Task: estimate the OFR2 result for Ba4GaGe7 [P-6m2, #187] (remark: doubtful: it includes the strain energy of another functional's geometry).
Answer: E_f -0.54 eV per atom

Q: What does DFT-r2SCAN give for inverse Heusler Mn2FeAl (remark: doubtful)?
A: The E_f is -0.04 eV per atom.